r²SCAN on HSE06 geometries gives a substitutional aluminum impurity complexed with a substitutional platinum impurity (AlSi–PtSi) in silicon (charge 0, spin 1/2, about C1 symmetry, nucleus: Si with 1 Pt at 2.34 Å and 3 Si at 2.34 to 2.39 Å, 4.02 Å from the atom with the most spin) (remark: the isotropic part lacks core polarization) an A_iso(²⁹Si) of -26.3 MHz and an anisotropic part b of the silicon-29 hyperfine interaction (where A∥ = a + 2b) of -8.44 MHz.